First-principles data

Formula	System	Method	Remark	Result
c-Si	Ga-vacancy complex, charge 0, spin 1/2, about Cs symmetry, nucleus: Si with 4 Si at 2.35 to 2.37 Å, 5.95 Å from the atom with the most spin, mean of 2 alike	DD-PBE0 on HSE06 geometries	-	Voronoi spin population of the atom 0.024 electrons
4H-SiC	Ni atom occupying a Si lattice site, 4H polytype, charge -2, spin 1, on the hexagonal site of Si, about C3v symmetry, nucleus: Si with 4 C at 1.83 to 1.91 Å, 3.06 Å from the atom with the most spin, mean of 6 alike	HSE06	-	Voronoi spin population of the atom 0.011 electrons; d-orbital spin population in the atom's PAW sphere 0.005 electrons
monoclinic HfO2	F atom occupying an O lattice site complexed with a C atom occupying an O lattice site, charge 0, spin 1/2, on the O site with 4 Hf at a mean 2.20 Å and the O site with 3 Hf at a mean 2.08 Å, about C1 symmetry, nucleus: Hf with 6 O at 2.06 to 2.25 Å and 1 C at 2.24 Å, 2.24 Å from the atom with the most spin	DD-PBE0 on HSE06 geometries	this charge is never the stable one	Voronoi spin population of the atom 0.033 electrons